First-principles data

[r²SCAN] Hg2Mg4S2Te3Se (Cm): directionally averaged hole effective mass (harmonic mean) = 0.248 m0
[r²SCAN] Ba2Sr2Pt2AuZn (P-6m2), periodic 2/2 multilayer: density of states within about 0.4 eV of the Fermi energy = 0.627 states/eV per atom
[PET-OMat-S (machine-learned potential)] L21 TiFe2Al: volume per atom = 12.3 A^3/atom
[PBEsol] CrMoAs4 (P-3m1), 2 + 2 superlattice: R(589 nm) = 47.91 %, n at 589 nm = 4.589, extinction coefficient k at 589 nm = 2.001, n at 193 nm = 1.319, extinction coefficient k at 193 nm = 2.566
[LDA] W2IrPt5 (Amm2): density of states within about 0.4 eV of the Fermi energy = 0.702 states/eV per atom
[TASK] HfInN2 (P4/nmm), periodic 4/4 multilayer: density of states within about 0.4 eV of the Fermi energy = 0.182 states/eV per atom
[HSE06+D3(BJ)] Ti2PSe2, sheet: density of states within about 0.2 eV of the Fermi energy = 0.319 states/eV per atom
[HSE06] BaPbTi2O6 (P4mm), periodic 2/2 multilayer: volume per atom = 12.7 A^3/atom
[r²SCAN] TiRh2Si (I4/mmm): volume per atom = 13.6 A^3/atom
[r²SCAN] TaCoNiAl (R-3m), 2 + 2 superlattice: density of states within about 0.4 eV of the Fermi energy = 0.451 states/eV per atom, spin polarization around the Fermi energy = -21.19 %, modulus of rigidity (Hill average) = 75.84 GPa, Young's modulus (Voigt–Reuss–Hill average) = 202.6 GPa, largest atomic spin magnetic moment = 1.323 μ_B, Poisson's ratio from the Hill-averaged bulk and shear moduli = 0.336
[PBEsol+U] YErPd2As2P2 (P4mm), periodic 1/1 multilayer: largest atomic spin magnetic moment = 2.976 μ_B
[rSCAN] PdCuSe4 (P2/m): density of states within about 0.4 eV of the Fermi energy = 0.422 states/eV per atom
[GFN1-xTB (tight binding)] InGaP2 (P3m1), periodic 2/2 multilayer: Debye temperature derived from elastic moduli = 316.7 K
[PBEsol+SOC] PbAt2, two-dimensional crystal, bilayer, 180° twist, At on top of Pb: calculated band gap = 0.74 eV
[HSE06] Ti2Ta2NbWCo2 (P-4m2), periodic 2/2 multilayer: calculated band gap = 0.00 eV
[r²SCAN] MgHf2C (R-3m): density of states within about 0.4 eV of the Fermi energy = 0.414 states/eV per atom